First-principles data

* bare monoclinic HfO2(001), ordered monolayer of the thiol C11H24OS (R-SH → RS* + H*, R = 11-hydroxyundecyl, H* on a surface anion): rev-vdW-DF2 (remark: not checked against measurements; a small difference, which magnifies errors; at one density or more, includes a rearrangement of the surface) differential reaction energy per molecule from 2.53 to 3.79 molecules/nm² (negative = favorable) -2.6 eV
* TiN(111) with a full monolayer of O at the next-layer N lattice sites and 1/3 ML H bonded to O, HfCl4 adsorbed on a full inhibitor layer of trimethoxy(propyl)silane (bound by Si(nPr)(OMe)3 + H* → SiC5H13O2* + CH4O; 1.8 per nm²), less one molecule per cell,, 1.62 nm² surface unit cell: rev-vdW-DF2//r2SCAN+rVV10 (remark: not checked against measurements) adsorption energy of the intact molecule, negative when bound -1.30 eV